Calculated properties

When a freestanding sheet of Ga₈Se₅TeS₂ is calculated with MACE-MPA-0 (machine-learned potential), the E_mix (reference: Ga₈Se₅S₃ and Ga₈Se₅Te₃ sheets of the same type) is 2.295 meV/atom.